Computed values

4H-SiC (P63mc), interstitial Al by HSE (remark: this charge state isn't settled) => distance from the Al atom to its nearest neighbour, C (charge +3) 1.88 Å, distance from the Al atom to its nearest neighbour, C (charge +2) 1.88 Å, distance from the Al atom to its nearest neighbour, C (charge +1) 1.83 Å
amorphous oxide with a metal composition of In:Ga:Zn = 3:1:2, In atom (neighbours O at 2.11, 2.11, 2.14, 2.17 and 2.19 Å; H at 2.40 Å; nearest metal In at 3.16 Å; 2.4 Å from the defect) at interstitial H (charge 0; as H on metal; nearest metals In at 2.4 Å, Zn at 2.7 Å, Zn at 2.8 Å, Zn at 3.0 Å and In at 3.1 Å) by HSE06 on r2SCAN geometries (remark: a learned potential made the glass; the structure isn't a minimum in HSE06; this method's Ga and In couplings were 30 to 70% too small in two measured radicals; the isotropic part lacks core polarization; this form is never the stable one in HSE06) => isotropic ¹¹⁵In hyperfine coupling -188 MHz, principal ¹¹⁵In hyperfine value (smallest in size) -182 MHz, principal ¹¹⁵In hyperfine value (middle in size) -189 MHz, principal ¹¹⁵In hyperfine value (largest in size) -192 MHz
Rh/Rh via interface, fcc (001) on both sides, with 6.9 N atoms/nm² at the interface, stacking from bottom to top, close-packed rows parallel by PBEsol + Landauer transport (remark: the same calculation in r2SCAN missed its lab check on sharp joins of pure metals; an idealized interface) => specific resistance 0.495 fΩ m², mean electron reflection probability 53.8 %, Landauer conductance per area 1.087 ×10¹⁵ S/m²
monoclinic HfO$_{2}$, Sc–H complex (Sc$_{Hf}$–H$_{i}$), spin magnetic moments of 1 and 0 μB in charge states -1 and -2, respectively by r²SCAN (remark: one charge is never the lowest (negative U); the pair isn't bound at some charges; one vibration describes it poorly; the host also self-traps holes; from an extrapolated curve; such barriers missed their lab check, and real ones can be far lower) => Marcus capture barrier (hole capture at charge -2) 0.00 eV